ScPtAgIn [F-43m], (110) surface, 7.0 Å film
functional: r2SCAN+SOC
remark: doubtful: it includes the strain energy of another functional's geometry
γ_surf: 1.13 J/m^2